DFT results

When a Pt atom occupying a Ge lattice site in zincblende Ge0.5Si0.5 is calculated with DD-RSH-CAM, the Pt–Si nearest-neighbour bond length for charge -2 is 2.27 angstrom and the Pt off-site displacement, q = -2 is 0.11 angstrom.
When Pt3Sb2 (Ibam) (at the r2SCAN equilibrium geometry, lattice constants ordered c < a < b) is calculated with PBEsol, the ballistic conductance per unit area across the (001) plane is 0.337 ×10¹⁵ S/m², the ballistic conductance per unit area across the (100) plane is 0.280 ×10¹⁵ S/m², the ballistic conductance per unit area across the (010) plane is 0.318 ×10¹⁵ S/m², the ballistic conductance per unit area across the (110) plane is 0.315 ×10¹⁵ S/m², the ballistic conductance per unit area across the (101) plane is 0.319 ×10¹⁵ S/m² and the ballistic conductance per unit area across the (011) plane is 0.342 ×10¹⁵ S/m².